Formula; System; Functional; Remark; Result
amorphous SiO₂ with 4.1 × 10¹⁴ OH groups/cm²; "reaction O-H* + O-Ga(OH)2* → (O)2Ga(OH)* + H2O (condensation; following O-H* + GaMe3 → O-GaMe2* + CH4 and then O-GaMe2* + H2O → O-GaMe(OH)* + CH4 and then O-GaMe(OH)* + H2O → O-Ga(OH)2* + CH4; the grafted Ga is bonded to one O and one OH of the surface), simulation box cross-sectional area: 1.45 nm2"; transition-state theory on rev-vdW-DF2//r2SCAN+rVV10; "not checked against measurements; one patch of a glass that a learned potential made; the products lie above the transition state"; "common logarithm of the barrier-crossing rate coefficient in s⁻¹ at 100 °C 7.9; common logarithm of the barrier-crossing rate coefficient in s⁻¹ at 200 °C 8.9; common logarithm of the barrier-crossing rate coefficient in s⁻¹ at 300 °C 9.5; common logarithm of the barrier-crossing rate coefficient in s⁻¹ at 400 °C 9.9"
2×1-reconstructed Si(100) surface with each dimer atom capped by a single hydrogen atom; reaction Si-H* + TaF5 → Si-TaF4* + HF (ligand exchange on a hydrogen-ended surface), simulation box cross-sectional area: 1.18 nm2; transition-state theory on HSE06-D3(BJ)//r2SCAN+rVV10; not checked against measurements; "log10 k for the surface reaction of the adsorbed reactant (k in s⁻¹, 300 °C) -1.3; log10 k for the surface reaction of the adsorbed reactant (k in s⁻¹, 400 °C) 0.9"
a-Ta₂O₅ surface, OH coverage 4.7 nm⁻²; "reaction O-Ti(NMe2)3* + H2O → O-Ti(NMe2)2(OH)* + HNMe2 (co-reactant's ligand exchange; following O-H* + Ti(NMe2)4 → O-Ti(NMe2)3* + HNMe2; the grafted Ti is bonded to two O and one OH of the surface), slab model with a 1.27 nm² lateral cell"; transition-state theory on rev-vdW-DF2//r2SCAN+rVV10; "r2SCAN+rVV10 missed its lab check on barriers; a barrierless path may exist; a higher saddle may lie on the way; a lower path may exist; one patch of a glass that a learned potential made; other bonds change too"; "log10 k (s⁻¹) for barrier crossing from the adsorbed state, 100 °C 10.2; log10 k (s⁻¹) for barrier crossing from the adsorbed state, 200 °C 11.1; log10 k (s⁻¹) for barrier crossing from the adsorbed state, 300 °C 11.6; log10 k (s⁻¹) for barrier crossing from the adsorbed state, 400 °C 12.0"
RuAl(110) with 4.0 F per nm² on its terrace; etch step *RuF3 + *F → RuF4(g) (the Ru is an adatom, and takes F from the terrace), 1.00 nm² cell; transition-state theory on RPBE//r2SCAN+rVV10; "not checked against measurements; its electronic state is in doubt; r2SCAN+rVV10's magnetism here may be an artefact; the products lie above the transition state"; "log10 of the first-order rate constant k (s⁻¹) for crossing the barrier at 25 °C -6.5; log10 of the first-order rate constant k (s⁻¹) for crossing the barrier at 250 °C 1.7; log10 of the first-order rate constant k (s⁻¹) for crossing the barrier at 600 °C 6.1"
pristine In₀.₅Ga₀.₅As(110) surface; "etch step *InCl2 + Cl2(g) → *InCl2-Cl + Cl (on 1 As and 1 In), where Cl is shared with In (Cl2 splitting its Cl-Cl bond; once the site has reacted with 2 Cl2), periodic surface cell, 1.46 nm² in area"; transition-state theory on rev-vdW-DF2//r2SCAN+rVV10; "not checked against measurements; a barrierless path may exist; a lower path may exist; a surface atom is also pulled from its site; the alloy is an ordered stand-in; the saddle may be that of another motion; this method's largest rise lies between other states"; "log10 of the first-order rate constant in s⁻¹ for barrier crossing from an intermediate at 25 °C 8.4; log10 of the first-order rate constant in s⁻¹ for barrier crossing from an intermediate at 250 °C 10.0; log10 of the first-order rate constant in s⁻¹ for barrier crossing from an intermediate at 600 °C 10.8"
hydroxylated bixbyite Y₂O₃(111), OH_br density = 3.1 nm⁻² (br = bridging); reaction O-H* + ZnEt2 → O-ZnEt* + C2H6 (first ligand exchange), slab model with a 1.94 nm² lateral cell; transition-state theory on HSE06-D3(BJ)//r2SCAN+rVV10; r2SCAN+rVV10 missed its lab check on barriers; "log10 k (s⁻¹) for barrier crossing from the adsorbed state, 100 °C -2.1; log10 k (s⁻¹) for barrier crossing from the adsorbed state, 200 °C 1.0; log10 k (s⁻¹) for barrier crossing from the adsorbed state, 300 °C 3.1; log10 k (s⁻¹) for barrier crossing from the adsorbed state, 400 °C 4.5"
(0001) surface of β-Si₃N₄ covered by 6.0 OH and 6.0 NH per nm²; reaction O-H* + ZnEt2 → O-ZnEt* + C2H6 (first ligand exchange), slab model with a 1.50 nm² lateral cell; transition-state theory on ωB97M-V//r2SCAN+rVV10; r2SCAN+rVV10 missed its lab check on barriers; "log10 k (s⁻¹) for barrier crossing from the adsorbed state, 100 °C 1.1; log10 k (s⁻¹) for barrier crossing from the adsorbed state, 200 °C 3.6; log10 k (s⁻¹) for barrier crossing from the adsorbed state, 300 °C 5.2; log10 k (s⁻¹) for barrier crossing from the adsorbed state, 400 °C 6.4"
GaP(110) slab, otherwise clean; "reaction AsH2* + H* → AsH* + H2(g) (elimination from an adsorbed fragment; the group's H leaves with the other site's H) at two bonded surface atoms (Ga-AsH2 and P-H), simulation box cross-sectional area: 1.25 nm2"; transition-state theory on RPBE//r2SCAN+rVV10; "not checked against measurements; a lower path may exist"; "common logarithm of the barrier-crossing rate coefficient in s⁻¹ at 400 °C -0.2; common logarithm of the barrier-crossing rate coefficient in s⁻¹ at 550 °C 2.1; common logarithm of the barrier-crossing rate coefficient in s⁻¹ at 700 °C 3.7"
hydroxylated monoclinic HfO₂(1̄11), with 2.3 terminal OH and 2.3 bridging OH per nm²; reaction O-H* + AlMeCl2 → O-AlCl2* + CH4 (first ligand exchange), simulation box cross-sectional area: 1.31 nm2; transition-state theory on rev-vdW-DF2//r2SCAN+rVV10; "r2SCAN+rVV10 missed its lab check on barriers; a barrierless path may exist"; "log10 k for the surface reaction of the adsorbed reactant (k in s⁻¹, 100 °C) 3.5; log10 k for the surface reaction of the adsorbed reactant (k in s⁻¹, 200 °C) 5.4; log10 k for the surface reaction of the adsorbed reactant (k in s⁻¹, 300 °C) 6.7; log10 k for the surface reaction of the adsorbed reactant (k in s⁻¹, 400 °C) 7.6"
H:Si(001)-2×1; "reaction Ga(CH3)3(g) + H* → Ga(CH3)2* + CH4(g) (exchange with a surface group; the two bonds swap partners) at a surface Ge atom next to Ge, simulation box cross-sectional area: 2.36 nm2"; transition-state theory on HSE06-D3(BJ)//r2SCAN+rVV10 with a ωB97M-V cluster correction; not checked against measurements; "log10 k for the surface reaction of the adsorbed reactant (k in s⁻¹, 800 °C) 6.5; log10 k for the surface reaction of the adsorbed reactant (k in s⁻¹, 1000 °C) 7.3"
surface-fluorinated monoclinic ZrO₂(1̄11) (F coverage: 18.0 atoms/nm²); ligand transfer F* + AlH(CH3)2 → H* + AlF(CH3)2, which hands H to a top Zr atom (originally bonded to 5 F and 3 O), periodic surface cell, 1.33 nm² in area; transition-state theory on ωB97M-V//r2SCAN+rVV10; "r2SCAN+rVV10 missed its lab check on barriers; a higher saddle may lie on the way; a lower path may exist; the products lie above the transition state; the saddle may be that of another motion; the starting site has a lower form; the surface is metastable, as it has a lower form"; "log10 k (k in s⁻¹) at 150 °C, starting from the adsorbed state 2.8; log10 k (k in s⁻¹) at 250 °C, starting from the adsorbed state 4.6; log10 k (k in s⁻¹) at 350 °C, starting from the adsorbed state 5.9"
adsorbate-free GaAs(110); "reaction Mg(C5H5)2(g) → MgC5H5* + C5H5* (dissociative adsorption; MgC5H5 goes to the Ga atom and C5H5 to the As atom) at two top atoms that face each other across a trough (bare Ga and bare As), slab model with a 1.35 nm² lateral cell"; transition-state theory on r2SCAN+rVV10; "this method missed its lab check on barriers; a lower path may exist"; "log₁₀ of the first-order rate constant for crossing the barrier from an intermediate, in s⁻¹, at 400 °C -4.6; log₁₀ of the first-order rate constant for crossing the barrier from an intermediate, in s⁻¹, at 550 °C -1.3; log₁₀ of the first-order rate constant for crossing the barrier from an intermediate, in s⁻¹, at 700 °C 1.0"
otherwise clean GaSb(110); "reaction Ga(CH3)2* → GaCH3* + CH3* (decomposition of an adsorbed fragment; the group's CH3 moves to a surface Ga atom that is three or more bonds from its site, and its Ga atom bonds to a surface Sb atom that is two bonds from its site) at two bonded surface atoms (Ga-CH3 and Sb-Ga(CH3)2), 1.58 nm² cell"; transition-state theory on RPBE//r2SCAN+rVV10; "r2SCAN+rVV10 missed its lab check on barriers; a lower path may exist"; "log10 of the rate constant in s⁻¹ from the start of the path at 400 °C 5.4; log10 of the rate constant in s⁻¹ from the start of the path at 550 °C 6.7; log10 of the rate constant in s⁻¹ from the start of the path at 700 °C 7.6"
bare W(110); "reaction NMe2* → NMe* + CH3* (ligand's decomposition on a metal; following HNMe2 → NMe2* + H), 1.13 nm² cell"; transition-state theory on r2SCAN+rVV10; not checked against measurements; "base-10 logarithm of the barrier-crossing rate constant in s⁻¹ at 100 °C -3.7; base-10 logarithm of the barrier-crossing rate constant in s⁻¹ at 200 °C -0.1; base-10 logarithm of the barrier-crossing rate constant in s⁻¹ at 300 °C 2.3; base-10 logarithm of the barrier-crossing rate constant in s⁻¹ at 400 °C 4.0"
otherwise clean Ge(001)-2×1; reaction F* + H* → HF(g) (recombinative desorption) at facing atoms of two dimer rows (Ge-F and Ge-H), 2.56 nm² cell; transition-state theory on rev-vdW-DF2//r2SCAN+rVV10; r2SCAN+rVV10 missed its lab check on barriers; "base-10 logarithm of the barrier-crossing rate constant in s⁻¹ at 300 °C 1.3; base-10 logarithm of the barrier-crossing rate constant in s⁻¹ at 400 °C 3.1; base-10 logarithm of the barrier-crossing rate constant in s⁻¹ at 500 °C 4.5"
amorphous Al2O3 with 7.2 F per nm²; ligand transfer F* + Ga(NMe2)3 → NMe2* + GaF(NMe2)2, which hands NMe2 to a top Al atom (originally bonded to 2 O and 2 F), 1.11 nm² cell; transition-state theory on ωB97M-V//r2SCAN+rVV10; "r2SCAN+rVV10 missed its lab check on barriers; a higher saddle may lie on the way; one patch of a glass that a learned potential made; the products lie above the transition state; the surface is metastable, as it has a lower form"; "log10 k (k in s⁻¹) at 150 °C, starting from the adsorbed state -1.8; log10 k (k in s⁻¹) at 250 °C, starting from the adsorbed state 0.7; log10 k (k in s⁻¹) at 350 °C, starting from the adsorbed state 2.4"
otherwise clean A-face InP(111) in the 2×2 reconstruction; "reaction AsH2C(CH3)3(g) + Cl* → AsHC(CH3)3* + HCl(g) (exchange with a surface group; the molecule's H atom bonds to the surface group's Cl atom, and the rest of the molecule stays on the surface) at a surface In atom, H adsorbed on a neighbouring P atom, 1.80 nm² slab cell"; transition-state theory on HSE06-D3(BJ)//r2SCAN+rVV10; "not checked against measurements; the products lie above the transition state"; "log10 k (s⁻¹) for barrier crossing from the adsorbed state, 400 °C 2.8; log10 k (s⁻¹) for barrier crossing from the adsorbed state, 550 °C 4.6; log10 k (s⁻¹) for barrier crossing from the adsorbed state, 700 °C 5.9"
adsorbate-free GaN(101̄0); "reaction Al(CH3)3(g) → Al(CH3)2* + CH3* (dissociative adsorption; Al(CH3)2 goes to the N atom and CH3 to the Ga atom) at two top atoms that face each other across a trough (bare Ga and bare N), slab model with a 1.32 nm² lateral cell"; transition-state theory on HSE06-D3(BJ)//r2SCAN+rVV10; r2SCAN+rVV10 missed its lab check on barriers; "log10 k (s⁻¹) for barrier crossing from the adsorbed state, 700 °C 11.6; log10 k (s⁻¹) for barrier crossing from the adsorbed state, 900 °C 11.7; log10 k (s⁻¹) for barrier crossing from the adsorbed state, 1100 °C 11.7"
chlorine-terminated Ge(001)-2×1 surface; reaction SiH2(g) + Cl* → SiH2Cl* (insertion in a surface bond) at a surface Sn atom next to Ge, slab model with a 2.56 nm² lateral cell; transition-state theory on rev-vdW-DF2//r2SCAN+rVV10; "not checked against measurements; a lower path may exist"; "log10 k (s⁻¹) for barrier crossing from the adsorbed state, 300 °C 10.2; log10 k (s⁻¹) for barrier crossing from the adsorbed state, 400 °C 10.5; log10 k (s⁻¹) for barrier crossing from the adsorbed state, 500 °C 10.7"
(0001) surface of AlN with an F : top-Al ratio of 3 : 4; ligand transfer F* + Hacac → acac* + HF, which hands acac to a top Al atom (originally bonded to 3 N and 3 F), periodic surface cell, 1.33 nm² in area; transition-state theory on RPBE//r2SCAN+rVV10; "r2SCAN+rVV10 missed its lab check on barriers; a bond has opened before the start, over an unknown barrier; the barrier may be largely the molecule's release from another site; the polar slab has an unscreened field; the products lie above the transition state"; "log10 k (k in s⁻¹) at 150 °C, starting from the adsorbed state 6.6; log10 k (k in s⁻¹) at 250 °C, starting from the adsorbed state 7.8; log10 k (k in s⁻¹) at 350 °C, starting from the adsorbed state 8.6"